First-principles data

| Formula | Case | Method | Remark | Result |
|---|---|---|---|---|
| O3≡Si• dangling bond near the SiO2/Si0.5Ge0.5(001) interface, with the Si0.5Ge0.5 pseudomorphically strained to Si | 3.6 Å into the amorphous SiO2 from interface 2, total charge 0, reaction: Si-H + HCl → Si-Cl + H2 | RPBE | one path at one site in one model; not checked against measurements | E_a,fwd 1.46 eV |
| Si dangling bond (three O back bonds) near the SiO2/Si(001) interface (model 4) | 3.3 Å into the amorphous SiO2 from interface 1, total charge 0, reaction: Si• + HF → Si-F + H | RPBE | one path at one site in one model; the released atom ends up bonded, not free; the reactants have a lower arrangement; not checked against measurements | E_a,fwd 0.49 eV |
| regular Si–N bond in the interfacial region of Si2N2O on Si(001) | 2.2 Å into the amorphous Si2N2O from interface 1, total charge 0, reaction: Si-N + H2 → Si-H + H-N | r2SCAN | one path at one site in one model; the top is that of the reactants' approach, before the bond breaks; not checked against measurements | E_a,fwd 0.85 eV; activation energy for the reverse reaction, E_a,r 1.68 eV |
| regular O atom near the interface of SiO2 on Si0.75Ge0.25(001) strained to Si | 0.3 Å into the Si0.75Ge0.25 from interface 1, total charge +1, reaction: H in a bond of the channel → H on the interface's O | HISS | one path at one site in one model; more than one step, with one saddle converged; not checked against measurements | E_a,fwd 1.90 eV; activation energy for the reverse reaction, E_a,r 1.69 eV |
| V_O near the m-HfO2(001)/a-SiO2 interface | 2.2 Å into the amorphous SiO2 from interface 1, total charge 0, reaction: among the atoms of Si-Si + HCl, a step that breaks Si-Si and Cl-H and forms Hf-Cl, Hf-O, Si-Cl, Si-O and Si-H | r2SCAN+rVV10 | one path at one site in one model; a more direct path may be much lower; HSE06 and r2SCAN have different tops; not checked against measurements | E_a,fwd 1.32 eV; activation energy for the reverse reaction, E_a,r 3.53 eV |
| native O atom near the a-Al2O3/SnO(001) interface | 2.6 Å into the amorphous Al2O3 from interface 2, total charge +1, reaction: O-H → H on another O, sought towards the channel's middle | HSE06+D3(BJ) | one path at one site in one model; not checked against measurements | E_a,fwd 0.04 eV; activation energy for the reverse reaction, E_a,r 1.20 eV; energy of reaction (final minus initial state) -1.16 eV |
| an O vacancy near the interface of amorphous La2O3 on amorphous SiO2 | 5.9 Å into the amorphous SiO2 from interface 1, total charge 0, reaction: Si-Si + H2 → Si-H + H-Si | RPBE | one path at one site in one model; not checked against measurements | E_a,fwd 2.05 eV; activation energy for the reverse reaction, E_a,r 2.50 eV; energy of reaction (final minus initial state) -0.46 eV |
| V_O near the interface of amorphous SiO2 deposited on monolayer MoS2 | 3.2 Å into the amorphous SiO2 from interface 1, total charge +1, reaction: Si-H-Si → Si-Si + H on a nearby anion | r2SCAN+rVV10 | one path at one site in one model; not checked against measurements | E_a,fwd 2.21 eV |
| three-coordinated Ge defect (2 × Ge, 1 × O neighbors) near the interface of Ge(001) with HfO2 | 0.4 Å into the Ge from interface 2, the lower (001) face of Ge against HfO2, total charge 0, reaction: Ge-H → bare Ge + H on a nearby anion | HISS | one path at one site in one model; not checked against measurements | E_a,fwd 0.32 eV; activation energy for the reverse reaction, E_a,r 1.14 eV; energy of reaction (final minus initial state) -0.81 eV |
| vacant O site near the junction of HfSiO4 with the (001) surface of Si | 0.4 Å into the amorphous HfSiO4 from interface 1, the upper (001) face of Si against HfSiO4, total charge 0, reaction: the O vacancy + H2 → 2 H on its cations | HSE06 | one path at one site in one model; not checked against measurements | E_a,fwd 0.88 eV; activation energy for the reverse reaction, E_a,r 1.04 eV; energy of reaction (final minus initial state) -0.16 eV |
| an O vacancy near the interface of Al2O3 on Al0.25Ga0.75N(0001) | 1.1 Å into the amorphous Al2O3 from interface 1, the Ga face, (0001), of Al0.25Ga0.75N against Al2O3, total charge +2, reaction: H in the O vacancy + H on a nearby anion → the vacancy + H2 | HSE06 | one path at one site in one model; the reactants have a lower arrangement; not checked against measurements | E_a,fwd 0.53 eV; energy of reaction (final minus initial state) 0.30 eV |
| a C dangling bond (backed by three Si) near the interface of SiO2 on the polar faces of 4H-SiC | 0.8 Å into the 4H-SiC from interface 2, the C face, (000-1), of 4H-SiC against SiO2, total charge 0, reaction: C-H → bare C + H on a nearby anion | r2SCAN | one path at one site in one model; the same calculation in HSE06 missed its lab check | E_a,fwd 2.63 eV |
| an O vacancy near the interface of Al2O3 on Si(001) | 2.8 Å into the amorphous Al2O3 from interface 1, the upper (001) face of Si against Al2O3, total charge 0, reaction: the O vacancy + H2 → 2 H on its cations | RPBE | one path at one site in one model; not checked against measurements | E_a,fwd 0.81 eV; activation energy for the reverse reaction, E_a,r 1.75 eV; energy of reaction (final minus initial state) -0.94 eV |